Y2Sc3 in I4/mmm, (110) surface, thickness t = 9.5 Å by GGA-PBEsol → surface formation energy 1.12 J/m²
La6PAs5 in C2/m, (010) surface, 6.5 Å film by HSE (remark: doubtful: it includes the strain energy of another functional's geometry) → surface formation energy 1.29 J/m²